DFT results

| Crystal | Space group | System | Method | Result |
|---|---|---|---|---|
| tetragonal AcOBr | P4/nmm, no. 129 | selenium substitutional on bromine, 12.5% Se | r2SCAN | lattice parameter a 4.305 Å; unit cell dimension c 7.639 Å; average nearest-neighbor distance at the 18-coordinate dopant site 3.703 Å; change in cell volume per atom 0.417 % |
| rhombohedral Zn7S4Te3 | R3m, no. 160 | indium substitutional on zinc (site 7 of 7), 1 in 21 | r2SCAN | lattice parameter a 4.033 Å; unit cell dimension c 70.02 Å; average nearest-neighbor distance at the 4-coordinate dopant site 2.835 Å; change in cell volume per atom 0.934 % |
| Mg3Au12In | P4/mmm | - | r2SCAN | lattice parameter a 4.098 Å; unit cell dimension c 16.76 Å |
| rhombohedral SrIrNiZn | R3m, no. 160 | - | r2SCAN | lattice parameter a 4.232 Å; unit cell dimension c 15.65 Å; volumetric mass density 8.287 g/cm3; average nearest-neighbour interatomic distance 2.591 Å; separation of the closest pair of atoms 2.453 Å |